Simulation summary

* FeNaS₃ (space group R3̄), +2% isotropic strain within the (0001) plane: vdW-DF3-opt1 lowest optical phonon frequency at Γ (imaginary shown as negative) 84.51 1/cm
* A15 PtV₃ (space group Pm3̄n), +2.4% equibiaxial strain in (001), other strain components zero: DFT (LDA) D(E) averaged from about 0.2 eV below to about 0.2 eV above EF 1.475 states/eV per atom, strain energy Es 26.54 meV/atom, ⟨σ∥⟩ (tension positive) 12.74 GPa